Computed values

LAK on r²SCAN geometries predicts that an O atom (bonded to 2 Ga and 1 Zn at 1.81 to 1.96 Å) (the higher in coupling of 2 such) in a-InGaZnO4 at a low density of 4.75 g/cm³ (defect-free, quenched sample 5) (remark: such values missed their lab check; a learned potential made the glass) has a ¹⁷O C_Q of 4.59 MHz.

HSE06 on r²SCAN geometries predicts that an O atom (bonded to 3 Ga; 2.16 Å from the defect) at an O vacancy holding one H (charge +1; as H on metal; the missing O was bonded to 3 Ga; nearest metals Ga at 1.8 Å, Ga at 2.0 Å, Ga at 2.3 Å, Ga at 3.1 Å and Ga at 3.2 Å) in amorphous Ga2O3 (remark: such values missed their lab check; a learned potential made the glass) has a ¹⁷O C_Q of 5.27 MHz.

LAK on r²SCAN geometries predicts that an O atom (neighbours Zn at 1.82 Å (which has 3 O), Zn at 1.86 Å (4 O), Zn at 1.97 Å (4 O); 3.28 Å from the defect) at an O vacancy (charge 0; the missing O was bonded to 2 Ga and 2 Zn; nearest metals Ga at 1.4 Å, Ga at 1.6 Å, Zn at 2.3 Å, Zn at 2.8 Å and Zn at 2.9 Å) in amorphous gallium zinc oxide with an atomic Ga:Zn ratio of 1:1 (remark: such values missed their lab check; a learned potential made the glass; the sign means little, as η is near 1) has a ¹⁷O C_Q of 3.56 MHz and an asymmetry ηQ of the quadrupole coupling tensor of 0.93.

r2SCAN gives an O atom (bonded to 2 In and 1 Ga; 3.73 Å from the defect) at interstitial H (charge -1; as a hydroxyl; nearest metals In at 2.4 Å, In at 2.5 Å, In at 2.6 Å, In at 2.9 Å and In at 3.1 Å) in non-crystalline In–Ga–Zn oxide with [In]:[Ga]:[Zn] = 10:1:1 (remark: such values missed their lab check; a learned potential made the glass; it may ionize in a larger cell; metals trap two of the electrons, and in HSE06 such forms are almost never as stable as charge +1) a ¹⁷O C_Q of 4.71 MHz and an asymmetry ηQ of the quadrupole coupling tensor of 0.28.